Computed values

r2SCAN+rVV10 run on bare Si(001) slab with the (2×1) reconstruction, band of the rock of CH3 bonded to Si (mixed with the wag of SiH2 bonded to C and Si; 2 modes per cell) at the reacting site after the step SiH3CH3(g) → SiH2CH3* + H* (at the two atoms of one dimer (bare Si and bare Si)), slab model with a cell area of 2.4 nm² (remark: the product may have lower forms) finished: harmonic wavenumber (intensity-weighted mean) = 863 cm-1, harmonic wavenumber with D in place of H = 674 cm-1